compound; space group; functional; calculated band gap [eV]
rhombohedral Li2ZnMnF6; R-3, #148; r²SCAN+U; 4.10
antiperovskite K3OI; -; HSE06; 2.37